First-principles data

* H3O⁺-assisted hydrolysis of In(OH)2(H2O)–AsH2 (a cluster mimicking InAs) at the In–As bond in water, 3 further explicit waters, etchant at 1 mol/L, hydrolysis: ωB97M-V/SMD//B3LYP-D4 (remark: this method missed its lab check; includes the metal's uptake of water; the metal may hold too few waters) G_rel of the intermediate (bond retained, no new ligand but H₂O on the metal, T = 25 °C, isolated reactants as zero) -1.0 kJ mol⁻¹, Gibbs free energy of TS2 (In–As bond cleavage) relative to the separated reactants at 25 °C 14.6 kJ mol⁻¹, ΔG of the product complex vs. separated reactants (25 °C) 1.5 kJ mol⁻¹
* reaction in which Br2 in water oxidizes the gallium–arsenic bond of the GaAs model cluster GaCl2(H2O)-AsH2, 3 further explicit waters, etchant at 1 mol/L, multistep oxidation: LC-ωPBE-D3(BJ)/SMD//B3LYP-D4 (remark: this method missed its lab check; includes the metal's uptake of water; the metal may hold too few waters) Gibbs energy of the intermediate relative to the separated reactants (with the bond whole and no new group other than water on the metal after the oxidant has split, 25 °C) -166.5 kJ/mol
* Si–N bond cleavage in the silicon nitride cluster model Si(OH)3-NHSiH3 by HF with H3PO4 in aqueous solution, 3 further explicit waters, etchant at 1 mol/L, its parts already together, associative path: r2SCAN-D4/SMD//B3LYP-D4 (remark: this method missed its lab check) ΔG of the adduct intermediate with respect to the separate reactants at 25 °C -23.5 kJ mol⁻¹
* aqueous cleavage of the Si-O bond of SiF-O at a corner of the cube Si8O12, whose other corners bear H (a cluster model of SiO2) by H3PO4, 3 further explicit waters, etchant at 1 mol/L, associative path: PBE0-D3(BJ)/SMD//B3LYP-D4 (remark: this method missed its lab check) ΔG of the adduct intermediate with respect to the separate reactants at 25 °C 52.5 kJ mol⁻¹, relative Gibbs energy of TS2 at 25 °C (Si-O cleavage and 2 H transfers, separated reactants set to zero) 67.1 kJ mol⁻¹
* aqueous-phase HF attack cleaving the Zr–N linkage of the Zr(OH)3-NHZr(OH)3 cluster representing an oxidized zirconium nitride surface, 3 further explicit waters, etchant at 1 mol/L, a path on which the metal first binds the new group: ωB97M-V/C-PCM//B3LYP-D4 (remark: this method missed its lab check; includes the metal's uptake of water; the metal may hold too few waters; forms with a further bridge, which can be much lower, were left out) Gibbs free energy change from the separated reactants to the bond-intact intermediate bearing a new non-water ligand on the metal center at 25 °C -257.8 kJ mol⁻¹, Gibbs free energy of TS2 (Zr–N bond cleavage) relative to the separated reactants at 25 °C -187.2 kJ mol⁻¹